Calculated properties

[PBE0-D3(BJ)/SMD//B3LYP-D4] H3PO4-facilitated splitting of the Si–N linkage of Si(OH)3-NHSiF3 (a molecular model of silicon nitride) by water in aqueous media, associative attack at 1 molar etchant, with 3 more water molecules included explicitly (remark: this method missed its lab check; in ωB97M-V/SMD it lies below a neighboring minimum, so is no barrier from that side): relative Gibbs energy of TS2 (hydrogen transfer, 25 °C, separated reactants as zero) = 49.8 kJ/mol, Gibbs free energy of TS3 (Si-N bond cleavage) relative to the separated reactants at 25 °C = 45.7 kJ/mol
[rev-vdW-DF2] low-cristobalite SiO2(101) (single-silanol coverage: 4.9 nm⁻²), band of the O-H stretch of hydrogen-bonded OH bonded to Hf and Si (one mode per cell) at the reacting site before the step O-HfCl3* + glycol → O-HfCl2(OCH2CH2OH)* + HCl (earlier: HfCl4 binds at O-H and loses Cl as HCl), slab model with a cell area of 1.6 nm²: d_avg of the bonds involved in the stretching mode = 0.990 Å
[DD-r2SCAN] zinc-blende SiGe in F-43m, vacancy of Ge next to a vacancy of Ge, an ordered alloy, net spin 1 μB at charge -1 and 0 μB at charge -2 (remark: the same atoms are lower as another defect; such values missed their lab check): vertical emission energy for radiative electron capture at charge state -1 = 0.22 eV, optical ionization energy (vertical) for electron detrapping from charge -2 = 0.57 eV, vertical PL energy, valence band hole captured by the defect at q = -2 = 0.53 eV, vertical photoionisation energy for hole release from charge state -1 = 0.88 eV
[PBEsol ΔSCF on r2SCAN+rVV10 geometries] amorphous Si3N4 with 4.3 F and 4.3 NH per nm², C atom (bonded to H and 2 C; one of 5 alike) of intact adsorbed aniline, coverage 0.86 per nm² (remark: its lab check passed, but had no case like this; one small patch, and a learned potential made the glass; the surface is metastable, as it has a lower form): C 1s BE (vs. E_vac of the adsorbate-free surface, one-point calibration to experiment) = 289.98 eV
[HSE06 ΔSCF] pseudomorphic Al0.25Ga0.75N/GaN(0001), Al atom (bonded to 3 N at 1.85 Å; 2.1 Å from the defect's centre; 1.4 Å into the Al0.25Ga0.75N from the interface at the Ga face (0001) of GaN) at an N vacancy (charge +1; 3.5 Å into the Al0.25Ga0.75N from the interface at the Ga face (0001) of GaN) in a stack (remark: atoms' shifts narrowly missed their lab check; one small model of the interface; the alloy is an ordered stand-in; the frozen core made Al's shifts 12% off in test molecules): shift in the aluminum 2p core-electron binding energy from its mean inside the pristine Al0.25Ga0.75N = 0.94 eV
[DFT-PBEsol] otherwise H-passivated (110) surface of Si, band of the antisymmetric C-H stretch of CH3 bonded to Si (2 modes per cell) at the reacting site after the step SiH3CH3(g) → SiH2CH3* + H* (at two bonded surface atoms (bare Ge and bare Ge)), slab model with a cell area of 1.3 nm² (remark: not checked against measurements; the product may have lower forms): out-of-plane IR intensity per cell = 0.8 km/mol
[r2SCAN+rVV10] clean (-111) facet of m-HfO2, band of the antisymmetric Hf-O stretch of O bonded to three Hf and Mo (mixed with the Hf-F stretch of F bonded to Hf and Mo; one mode per cell) at the reacting site after the step MoF6 → MoF5* + F*, slab model with a cell area of 1.3 nm² (remark: other bonds also changed, which the equation doesn't show; the product may have lower forms): d_avg of the bonds involved in the stretching mode = 2.265 Å, interatomic force constant along the bond axis, from the Cartesian Hessian = 0.9 eV/Å²
[hybrid DFT (HSE06)] monoclinic ZrO2, Nb dopant on a Zr site adjacent to a Sr dopant on a Zr site (Nb_Zr–Sr_Zr), charge -2, spin 1/2, about C1 symmetry, nucleus: O with 1 Zr at 1.99 Å, 1 Nb at 2.01 Å and 1 Sr at 2.44 Å, 2.01 Å from the atom with the most spin (remark: the sign means little, as η is near 1): ¹⁷O quadrupole coupling constant = 1.90 MHz, EFG asymmetry (Vxx − Vyy)/Vzz = 0.97
[r2SCAN+rVV10] SrO-terminated tetragonal SrTiO3(001), hydroxylated and reconstructed, with bridging OH (two Sr each) and lattice OH, and Cl in place of 5.0 OH per nm², reaction OH(surface) + 1/2 Cl2(g) → Cl(surface) + 1/2 O2(g) + 1/2 H2(g), in-plane supercell area: 1.21 nm2 (remark: not checked against measurements; a rebuilt layer, which a real surface needn't reach): integral reaction energy at this coverage, averaged from zero coverage = 0.74 eV
[transition-state theory on rev-vdW-DF2//r2SCAN+rVV10] H-covered Ge(111) with one adatom bound to each topmost Ge, etch step (*Ge)3GeH + N2O(g) → (*Ge)2GeH-O-*Ge + N2(g) (N2O inserting O into the Ge-Ge back bond), lateral cell size: 1.25 nm² (remark: r2SCAN+rVV10 missed its lab check on barriers; a lower path may exist): decadic logarithm of the barrier-crossing frequency per vacant site in s⁻¹ from the gas at 1 Torr and 25 °C = -26.1, decadic logarithm of the barrier-crossing frequency per vacant site in s⁻¹ from the gas at 1 Torr and 250 °C = -13.3, decadic logarithm of the barrier-crossing frequency per vacant site in s⁻¹ from the gas at 1 Torr and 600 °C = -6.3, log10(k/s⁻¹) for barrier crossing from the adsorbed state at 25 °C = -18.9
[HSE06 + transition-state theory with a kT/h prefactor] regular Si-N bond at the nitrogen-treated SiO2/4H-SiC interface, polar faces, 0.3 Å into the amorphous SiO2 from interface 1, the Si face, (0001), of 4H-SiC against nitrided SiO2, total charge 0, reaction: among the atoms of Si-N + HCl, a step that breaks Si-C and Cl-H and forms Si-Cl, Si-C and N-H (remark: one path at one site in one model; a more direct path may be much lower; more than one step, with one saddle converged; not checked against measurements): log10 k_−1 (k_−1 in s⁻¹, reverse step, ZPE-corrected) at 125 °C = -8.4, log10 k_−1 (k_−1 in s⁻¹, reverse step, ZPE-corrected) at 400 °C = 0.6
[r2SCAN on HSE06 geometries] β-Ga2O3 in C2/m, Tc on Ga's site, charge +2, spin 1, on the Ga site with 6 O at a mean 2.00 Å, about C1 symmetry, nucleus: O with 2 Ga at 1.87 to 2.02 Å and 1 Tc at 1.95 Å, 1.95 Å from the atom with the most spin (remark: in a test radical the isotropic part was over 25% off the all-electron value): isotropic ¹⁷O HFCC = -11.0 MHz, anisotropic ¹⁷O hyperfine coupling constant b (A∥ = a + 2b) = -6.71 MHz
[PBE0-D3(BJ)/SMD//B3LYP-D4 with 12 explicit outer waters] aqueous conversion of Sn(SO4)(OH)2(H2O)3, HSO4⁻ and H⁺ into Sn(HSO4)(SO4)(OH)(H2O)3 plus H2O, ligand, in any protonation state: sulfate (remark: not checked against measurements, and ωB97M-V/SMD's mean absolute error on binding constants is 2.5 log units): log K at 25 °C = -3.5
[r2SCAN+rVV10 + harmonic transition-state theory on rescaled r2SCAN geometries and vibrations] AlTi in P4/mmm, Br_i diffusion, along [001], where transport is fastest, 1 bar Br2 atmosphere, treated as an ideal dilute solution without compound formation (remark: not checked against measurements; run without spin, though r2SCAN would give the crystal moments): log₁₀ of the permeability Φ (atoms m⁻¹ s⁻¹) at 100 °C = -56.7, log₁₀ of the permeability Φ (atoms m⁻¹ s⁻¹) at 400 °C = -23.5, log₁₀ of the permeability Φ (atoms m⁻¹ s⁻¹) at 800 °C = -8.0
[HISS] F_O in amorphous In-Zn oxide (In:Zn = 1:5), mean over sites, EF = Ec, versus ½F2 and ½O2 (remark: a learned potential made the glass; not checked against measurements): energy of formation for charge state +1 = -0.98 eV
[B3LYP-D4/C-PCM] Si–Si backbond cleavage by aqueous HF2⁻ at SiH-Si in the H-terminated Si9 dimer cluster model of Si(100), associative attack at 1 molar etchant, with 3 more water molecules included explicitly (remark: this method missed its lab check): free energy difference at 25 °C between the two points that fix the ωB97M-V barrier (upper minus lower) = 130.1 kJ/mol